| Crystal | Space group | Functional | Modulus of elasticity in shear [GPa] | Young's modulus [GPa] |
|---|---|---|---|---|
| Co2Sn3Te3 | #14 | r²SCAN+rVV10 | 57 | 139 |
| CoVO4 | #12 | r²SCAN+U | 68 | 181 |
| Ti28Au12Si2C21 | #2 | r2SCAN | 82 | 214 |
| SrB2S4 | #148 | r2SCAN | 11 | 29 |
| La2Si | I4/mcm | r2SCAN | 27 | 68 |
| Nd2MgAg2 | P4/mbm | r2SCAN | 16 | 44 |
| (HCl)(PF5)7 | #38 | r²SCAN+rVV10 | 4 | 11 |
| Mg15TiV4O20 | #2 | r²SCAN+U | 125 | 301 |
| TaNb2AuC2S | R3m | r2SCAN | 84 | 220 |
| Ta10Ir2Ga3 | #58 | r2SCAN | 110 | 282 |
| Y12Ga3O5 | #230 | r2SCAN | 40 | 101 |
| ZnSc2Se4 | #186 | r2SCAN | 31 | 81 |
| Cu4Se3 | #176 | r2SCAN | 12 | 32 |
| SrCuIn | #62 | r2SCAN | 22 | 57 |
| Nd8O9Se3 | #11 | r2SCAN | 49 | 120 |
| MgMoO4 | R-3 | r²SCAN+rVV10 | 33 | 80 |